{"compound": "calcium neptunium zirconium oxide (CaNpZr₂O₈)", "space_group": "Cmmm, no. 65", "method": "DFT-r2SCAN", "calculated minimum direct band gap [eV]": 2.11, "calculated fundamental gap including spin–orbit effects [eV]": 1.82}
{"compound": "strontium iron ruthenium oxide (Sr₂FeRuO₆)", "space_group": "Fm3̄m, no. 225", "method": "DFT-HSE06", "calculated minimum direct band gap [eV]": 2.37}
{"compound": "KLiSeO₃·2H₂O", "space_group": "P1, no. 1", "method": "DFT-HSE06", "calculated minimum direct band gap [eV]": 6.44, "calculated fundamental gap including spin–orbit effects [eV]": 6.08}
{"compound": "CdNi(SO4)2", "space_group": "P-3m1", "method": "DFT-HSE06", "calculated minimum direct band gap [eV]": 5.35}